Calculated properties

[MACE-MPA-0 (machine-learned potential)] Ca2SnS3O in Pmc21: ω_max(Γ) of the simulation cell = 355.9 cm^-1
[MACE-MPA-0+D3(BJ) (machine-learned potential)] ordered Al0.75In0.25O in Amm2: ω_max(Γ) of the simulation cell = 675.9 cm^-1